DFT results

compound & space group & case & theory & result \\
\hline
rhombohedral ordered ZnSe₀.₈S₀.₂ & R3m, rhombohedral & - & r²SCAN & sum of the elastic compliance constants s11 and s12 at 0 K 7.28 1/TPa; elastic compliance constant s13 at T = 0 K -2.24 1/TPa; elastic compliance constant s33 at T = 0 K 9.45 1/TPa \\
tetragonal La₂NTeF & I4̄m2, tetragonal & temp. 600 K & r²SCAN & lattice thermal conductivity κ_L in the a direction 2.4 W/(m K); phonon thermal conductivity along b 2.4 W/(m K); lattice thermal conductivity along [001] 0.99 W/(m K) \\